Calculated properties

Task: estimate the r2SCAN+SOC result for the neutral platinum vacancy in Ga2Pt2YSr (C2/m) (24-atom cell).
Answer: density of states within about 0.4 eV of the Fermi energy 0.570 states/eV per atom

Q: What does DFT (r2SCAN) give for KCs3Cl4 (Cmmm)?
A: The cell parameter a is 9.707 Å, the b-axis lattice constant is 13.68 Å and the unit cell dimension c is 4.828 Å.

Q: What does DFT-PBEsol give for a neutral Bi vacancy in Bi2AsTe (R-3m) (32-atom cell, from the pure elements)?
A: The E_f is 0.3 eV.

Task: estimate the hybrid DFT (HSE06) result for SrRbCl3(001) (Pnma) (11.4 Å film).
Answer: calculated lowest direct bandgap 5.880 eV

Task: estimate the DFT (r2SCAN) result for substitutional phosphorus on the tellurium site (site 1 of 2) in Sc4AsTe3 (I4/mmm) (1 in 12).
Answer: cell parameter a 5.743 Å, unit cell dimension c 11.58 Å, average distance from the dopant site to its 6 nearest neighbors 2.718 Å and atomic volume change ΔΩ/Ω0 -2.134 %

Task: estimate the DFT (r2SCAN) result for the neutral copper vacancy (next to 2 Cu and 6 Sn) in Sn5Cu6Au (Pm) (24-atom cell, from the pure elements).
Answer: E_f 0.5 eV

Q: What does PET-OMat-S (machine-learned potential) give for MnCoS3(100) (P2_1/m) (11.3 Å film)?
A: The surface energy σ is 0.5 J m-2.

Task: estimate the SevenNet-l3i5 (machine-learned potential) result for Ru5Cr8(10-11) (R-3m) (3.9 Å film).
Answer: surface energy σ 2.0 J m-2

Q: What does HISS give for GaRh2YSi (P4/nmm)?
A: The density of states within about 0.4 eV of the Fermi energy is 0.424 states/eV per atom.

Task: estimate the DFT-PBEsol result for the (100) surface of Cs3ReO4 (I-42m) (6.7 Å film).
Answer: ionization potential 2.7 eV

Task: estimate the MACE-MPA-0 (machine-learned potential) result for Nb3AsP2 (Fdd2).
Answer: volume 16 Å3/atom

Task: estimate the hybrid DFT (HSE06) result for In3Pt2Rh2Sc (Cm).
Answer: formation energy referenced to the R-3m phases of ScRh4In3 and ScPt4In3 3.878 meV per atom

Task: estimate the PBEsol+D3(BJ) result for Al3In2P5(100) (C2) (4.4 Å film).
Answer: calculated lowest direct bandgap 0.910 eV

Q: What does DFT (r2SCAN) give for V2RbCsN4 (F-43m)?
A: The isotropic shear modulus μ (Hill approximation) is 45.32 GPa, the E_Hill is 120.3 GPa, the Γ-point frequency of the computational cell's topmost phonon branch is 1063 cm^-1, the isotropic Poisson ratio (VRH) is 0.328, the aggregate compressional wave velocity VP is 6.344 km s⁻¹ and the transverse sound velocity vt of the polycrystalline aggregate is 3.213 km s⁻¹.

Q: What does hybrid DFT (HSE06) give for substitutional chlorine on the selenium site (4-fold site) in AlW4Se8 (F-43m) (1 in 16)?
A: The density of states within about 0.4 eV of the Fermi energy is 0.240 states/eV per atom.

Q: What does DFT-PBEsol give for CrSrF6(11-20) (R-3m) (7.1 Å film)?
A: The surface energy σ is 0.1 J m-2.

Task: estimate the DFT (r2SCAN) result for substitutional sulfur on the selenium site in CuSc2Se (P2_1/m) (1 in 8).
Answer: substitutional energy -0.6 eV

Task: estimate the HSE12 result for Zn3Au2Y3(010) (Cmcm) (10.3 Å film) (remark: doubtful: it includes the strain energy of another functional's geometry).
Answer: surface energy σ 1.0 J m-2

Task: estimate the PBEsol+DMFT result for CuLaO3 (Ama2).
Answer: maximum dynamically screened moment of a d shell in the paramagnetic state 0.021 Bohr magnetons and maximum equal-time d-shell moment 0.817 Bohr magnetons

Q: What does MACE-MPA-0 (machine-learned potential) give for MnFe2GeN(100) (I4/mcm) (7.7 Å film) (remark: not the ground state)?
A: The surface energy σ is 1.3 J m-2.

Q: What does DFT-PBEsol give for the neutral zirconium vacancy (site 1 of 3) in Al2Ta3Zr3C4 (P3m1) (36-atom cell)?
A: The density of states within about 0.4 eV of the Fermi energy is 0.320 states/eV per atom.

Q: What does PBEsol+D3(BJ) give for AlBa3N3 (P6_3/m) (remark: doubtful: it includes the strain energy of another functional's geometry)?
A: The ΔHf is -1.1 eV/atom.

Q: What does rMS-RPBEl give for Cd4STe3 (Pmm2)?
A: The calculated widest gap in the density of states around EF is 0.740 eV and the calculated HOMO-LUMO energy gap ΔEHL is 0.740 eV.

Q: What does PET-OMat-S (machine-learned potential) give for substitutional copper on the palladium site in PdMnNb2 (P4/mmm) (1 in 8)?
A: The substitutional energy is 1.0 eV.

Task: estimate the HSE12 result for VSc2O5 (I-4) (remark: doubtful).
Answer: calculated widest gap in the density of states around EF 2.368 eV

Task: estimate the DFT-PBEsol result for Sn substituting for Ga in chalcopyrite CuGaS2 (I-42d) (1 in 8).
Answer: substitutional energy 1.7 eV

Task: estimate the MS-PBEl result for In2BaTe4(101) (P4/nbm) (13.6 Å film).
Answer: ionization potential 5.3 eV

Q: What does DFT (LDA) give for Co3RhCu4Al8 (Imm2) (remark: doubtful: it includes the strain energy of another functional's geometry)?
A: The formation energy referenced to the Cmme phases of RhCuAl2 and CoCuAl2 is 5.355 meV per atom.

Q: What does MS0 give for Ti5Ba2O9 (P4/mmm)?
A: The density of states within about 0.4 eV of the Fermi energy is 0.318 states/eV per atom.

Task: estimate the DFT (r2SCAN) result for a neutral Li interstitial in Si5Ge3Sn2 (Imm2) (30-atom cell, from the pure elements) (remark: doubtful).
Answer: E_f 0.2 eV

Q: What does PET-OMat-S (machine-learned potential) give for the (11-20) surface of MgScS2 (R-3m) (7.2 Å film)?
A: The surface energy σ is 0.9 J m-2.

Task: estimate the hybrid DFT (HSE06) result for substitutional calcium on the magnesium site in wurtzite-stannite Cu2MgSiSe4 (1 in 8).
Answer: calculated widest gap in the density of states around EF 2.149 eV and calculated HOMO-LUMO energy gap ΔEHL 2.149 eV